First-principles data

Task: estimate the r2SCAN result for crystalline Ti3HfN4/a-Al2O3, with 7 interfacial O atoms per nm² (remark: a learned potential made the glass).
Answer: work function Φ of the detached electrode 5.880 eV

Q: What does r2SCAN give for crystalline Ta3W/a-Al2O3 (remark: a learned potential made the glass)?
A: The work function Φ of the detached electrode is 4.759 eV and the unrelaxed W_sep is 3.220 J m-2.

Task: estimate the r2SCAN result for crystalline Ti3YN4/a-HfO2, with 4.5 interfacial O atoms per nm² (remark: a learned potential made the glass).
Answer: work function Φ of the detached electrode 4.803 eV

Q: What does r2SCAN give for FeHf/a-HfO2 (remark: a learned potential made the glass)?
A: The work function Φ of the detached electrode is 3.576 eV and the unrelaxed W_sep is 3.547 J m-2.

Task: estimate the r2SCAN result for crystalline NbN on amorphous HfO2 (remark: a learned potential made the glass).
Answer: work function Φ of the detached electrode 2.911 eV and unrelaxed W_sep 2.153 J m-2

Q: What does r2SCAN give for crystalline Ta3ZrN4/a-Al2O3, with 2 interfacial O atoms per nm² (remark: a learned potential made the glass)?
A: The work function Φ of the detached electrode is 5.677 eV and the unrelaxed W_sep is 2.121 J m-2.

Q: What does r2SCAN give for largely disordered Pb3Ni/a-HfSiO4, with 7 interfacial O atoms per nm² (remark: a learned potential made the glass)?
A: The work function Φ of the detached electrode is 3.745 eV.

Q: What does r2SCAN give for largely disordered Sr3Ta on amorphous HfO2 (remark: a learned potential made the glass)?
A: The work function Φ of the detached electrode is 2.758 eV and the unrelaxed W_sep is 3.383 J m-2.

Q: What does r2SCAN give for largely disordered LuZn/a-Al2O3, with 4.5 interfacial O atoms per nm² (remark: a learned potential made the glass)?
A: The work function Φ of the detached electrode is 3.467 eV.

Q: What does r2SCAN give for crystalline IrRu/a-HfSiO4 (remark: a learned potential made the glass)?
A: The work function Φ of the detached electrode is 5.320 eV and the unrelaxed W_sep is 0.946 J m-2.

Task: estimate the r2SCAN result for Cd3Lu/a-HfO2 (remark: a learned potential made the glass).
Answer: work function Φ of the detached electrode 3.355 eV and unrelaxed W_sep 2.216 J m-2

Task: estimate the r2SCAN result for Re/a-ZrO2 (remark: a learned potential made the glass).
Answer: work function Φ of the detached electrode 4.546 eV and unrelaxed W_sep 3.048 J m-2

Q: What does r2SCAN give for crystalline HfTi/a-ZrO2, with 7 interfacial O atoms per nm² (remark: a learned potential made the glass)?
A: The work function Φ of the detached electrode is 3.703 eV and the unrelaxed W_sep is 3.772 J m-2.

Q: What does r2SCAN give for Co3Si/a-HfSiO4 (remark: a learned potential made the glass)?
A: The work function Φ of the detached electrode is 4.397 eV and the unrelaxed W_sep is 0.879 J m-2.

Q: What does r2SCAN give for W3Rh on amorphous HfO2 (remark: a learned potential made the glass)?
A: The work function Φ of the detached electrode is 4.299 eV and the unrelaxed W_sep is 2.507 J m-2.

Task: estimate the r2SCAN result for crystalline Mo3ZrC4 on amorphous ZrO2 (remark: a learned potential made the glass).
Answer: work function Φ of the detached electrode 3.563 eV and unrelaxed W_sep 1.586 J m-2

Q: What does r2SCAN give for crystalline Cr/a-ZrO2, with 2 interfacial O atoms per nm² (remark: a learned potential made the glass)?
A: The work function Φ of the detached electrode is 4.961 eV and the unrelaxed W_sep is 3.246 J m-2.

Task: estimate the r2SCAN result for crystalline Ta3WC4/a-HfO2 (remark: a learned potential made the glass).
Answer: work function Φ of the detached electrode 3.711 eV and unrelaxed W_sep 1.739 J m-2

Q: What does r2SCAN give for largely disordered Ti3Tl on amorphous ZrO2 with 7 O/nm² between them (remark: a learned potential made the glass)?
A: The work function Φ of the detached electrode is 3.957 eV.

Task: estimate the r2SCAN result for PtZn/a-ZrO2 (remark: a learned potential made the glass).
Answer: work function Φ of the detached electrode 4.360 eV and unrelaxed W_sep 1.430 J m-2

Task: estimate the r2SCAN result for Sc3Tl/a-HfSiO4 (remark: a learned potential made the glass).
Answer: work function Φ of the detached electrode 3.013 eV and unrelaxed W_sep 3.153 J m-2

Task: estimate the r2SCAN result for crystalline HfVN2 on amorphous ZrO2 with 2 O/nm² between them (remark: a learned potential made the glass).
Answer: work function Φ of the detached electrode 4.429 eV and unrelaxed W_sep 3.614 J m-2

Q: What does r2SCAN give for largely disordered Y3Mg/a-ZrO2 (remark: a learned potential made the glass)?
A: The work function Φ of the detached electrode is 3.006 eV and the unrelaxed W_sep is 4.674 J m-2.

Task: estimate the r2SCAN result for Lu3Hf/a-ZrO2 (remark: a learned potential made the glass).
Answer: work function Φ of the detached electrode 3.206 eV and unrelaxed W_sep 4.705 J m-2